[PET-MAD-S 1.6+D3(BJ) (machine-learned potential)] Hg₂Te₃Zn (Cmc2₁): heat of formation = -0.31 eV/atom
[GGA-PBEsol] Au₄CuIn₄ (I4̄2m): volume = 20.0 Å3/atom
[r²SCAN] Nb5Mn4Ru (P4/mmm), +3% biaxial strain in the (001) plane: volume = 15.1 Å3/atom
[GGA-PBEsol] V2PtAuNi8 (P-4m2): heat of formation = -0.14 eV/atom
[rev-vdW-DF2] GeGa4Se7 (P-3m1): density of electronic states g(E) within roughly 0.4 eV on either side of the Fermi level = 0.241 states/eV per atom
[LAK] CrCuTe₂ (Cm) (remark: not the ground state; doubtful: it includes the strain energy of another functional's geometry): heat of formation = -0.25 eV/atom
[PBEsol+DMFT] AlB₂Fe₂ MAB phase, [100] axis strained uniaxially by +1.2%: largest screened d-shell local moment in the paramagnetic phase = 0.736 μB, largest instantaneous d-shell moment m_inst = 1.799 μB, quasiparticle mass renormalisation = 2.249
[PET-OMat-S (machine-learned potential)] Al₃LaMg₄ (P4/mmm) (remark: without LO-TO splitting): highest phonon wavenumber at q = 0 (without LO–TO splitting) = 390 cm^-1
[rev-vdW-DF2] BiOPS₂ (P4/nmm) (remark: without LO-TO splitting): highest phonon wavenumber at q = 0 (without LO–TO splitting) = 524 cm^-1
[HSE] Mg4ZnTe5 (R3m): calculated lowest direct bandgap = 2.583 eV
[HISS] Cu₂GdO₄ (I4₁/a): volume = 11.1 Å3/atom
[r²SCAN] C₅Nb₂Si₂Zr (P3m1), ordered P3m1 structure with 20% unlike-atom pairs: calculated band gap E_g = 0.00 eV
[GGA-PBEsol] Ag₅Zn₄ (I4/mmm): density of electronic states g(E) within roughly 0.2 eV on either side of the Fermi level = 0.259 states/eV per atom
[MACE-MPA-0 (machine-learned potential)] Ge₂MoZr₂ (P4/mbm): lowest zone-centre optic mode frequency (negative when imaginary) = 36.67 cm^-1
[r²SCAN] Zr4Pt7Ge6 (Im-3m): calculated band gap E_g = 0.00 eV
[Stillinger-Weber (force field)] CdHgSTe (R3m): lowest zone-centre optic mode frequency (negative when imaginary) = 55.77 cm^-1
[r2SCAN+D3(BJ)] TaNb2S3Se3 (P3m1): volume = 20.6 Å3/atom
[GGA-PBEsol] HfCr2TiN2 (Pm): volume = 11.2 Å3/atom
[optB88-vdW] As₃B₄InN₂ (R3m), lattice fixed to that of InB₄N₂P₃: density of electronic states g(E) within roughly 0.2 eV on either side of the Fermi level = 0.129 states/eV per atom
[r²SCAN] Ge6Se5Te (C2/m): calculated band gap E_g = 0.18 eV
[r²SCAN] inverse perovskite InLa₃O: volume = 26.3 Å3/atom
[r²SCAN] Al₂FeIr₂PdTi₂ (P4̄m2): K_0 = 202 GPa
[CAM-B3LYP] As₂CuO₆ (P1̄), [010] axis strained uniaxially by -2.4%: total magnetic moment per atom = 0.11 μB per atom
[GGA-PBEsol] BiHfMg₂O₆ (R3): heat of formation = -2.50 eV/atom
[SevenNet-l3i5 (machine-learned potential)] BaPbIn4O8 (Pm): lowest zone-centre optic mode frequency (negative when imaginary) = 31.81 cm^-1
[DFT-LDA] Co₅Ti (Cm) (remark: doubtful: it includes the strain energy of another functional's geometry): heat of formation = -0.11 eV/atom
[BLYP+D3] LiNaS₂Zn (P3m1), under biaxial strain of -0.75% in the (0001) plane: electron effective mass m* = 0.21 m_0
[HSEsol] Ag₃Pt₂ (I4/mmm): volume = 15.8 Å3/atom
[r²SCAN] antimony trioxide (P6₃mc), P = 12 GPa: optical transition energy (median) = 5.186 eV
[TM] chalcopyrite silver indium selenide: calculated band gap E_g = 0.18 eV [lab value: band gap = 1.18 eV]
[PBEsol+DMFT] AlPtV₆ (Pm3̄): largest screened d-shell local moment in the paramagnetic phase = 0.338 μB, largest instantaneous d-shell moment m_inst = 1.915 μB, quasiparticle mass renormalisation = 1.336
[optB88-vdW] C2H6Cd (P21/c) (remark: doubtful: it includes the strain energy of another functional's geometry): heat of formation = -0.02 eV/atom